{"compound": "GaAl5As4Sb2", "space_group": "P3m1", "system": "neutral antimony-on-arsenic antisite defect (SbAs) (site 3 of 4), cell size N_atoms = 48", "method": "LDA", "computed HOMO-LUMO gap [eV]": 0.000}
{"compound": "Sr8Ag", "space_group": "I4/mmm", "system": "(001) surface, d_slab = 8.8 Å", "method": "r²SCAN+D4", "computed electronic band gap [eV]": 0.0}
{"compound": "Hf2MoSi2", "space_group": "P4/mbm", "system": "(100) surface, d_slab = 13.2 Å", "method": "PET-OMAD-S (machine-learned potential)", "surface formation energy [J/m²]": 2.6}
{"compound": "Rb2VCl4Br2", "space_group": "I4/mmm", "method": "MACE-MPA-0 (machine-learned potential)", "arithmetic mean of the Voigt and Reuss shear moduli [GPa]": 4.65, "E_VRH [GPa]": 11.70, "second-order elastic constant C11 [GPa]": 18.07, "second-order elastic constant C12 [GPa]": 4.21, "second-order elastic constant C13 [GPa]": 4.95, "second-order elastic constant C33 [GPa]": 10.43}
{"compound": "Y2ScGa6", "space_group": "P6/mmm", "method": "r2SCAN", "electronic density of states near the Fermi level (within about 0.2 eV) [states/eV per atom]": 0.433}
{"compound": "Hf3S5Te", "space_group": "P31m", "system": "two-dimensional (2D) nanosheet, 1-layer", "method": "PET-OMat-S+D3(BJ) (machine-learned potential)", "cleavage energy Ecl [J/m²]": 0.4}
{"compound": "γ-PdCl2", "system": "two-dimensional (2D) nanosheet, 1-layer", "method": "HSE06", "effective mass of electrons [m₀]": 1.00}
{"compound": "Ca2Mg3Ag", "space_group": "P63/mmc", "method": "HISS", "computed electronic band gap [eV]": 0.0}
{"compound": "Cs2HgF5", "space_group": "P4/mmm", "system": "aluminum replacing mercury (AlHg), 1 in every 4 substituted", "method": "optB88-vdW", "electronic density of states near the Fermi level (within about 0.4 eV) [states/eV per atom]": 0.357}
{"compound": "Ni4InSn6", "space_group": "I-42m", "system": "(001) surface, 14.1 Å film", "method": "LDA", "remark": "doubtful: it includes the strain energy of another functional's geometry", "surface formation energy [J/m²]": 0.7}
{"compound": "Y2Cu2Ga", "space_group": "Immm", "system": "(100) surface, 8.2 Å film", "method": "LDA", "electronic density of states near the Fermi level (within about 0.2 eV) [states/eV per atom]": 0.918}
{"compound": "TiNbMnRu", "space_group": "F-43m", "system": "(110) surface, 6.5 Å film", "method": "r2SCAN", "remark": "doubtful", "mean nearest-neighbour (NN) spacing [Å]": 2.607, "film thickness (nucleus to nucleus) [Å]": 4.491, "shortest interatomic distance d_min [Å]": 2.518}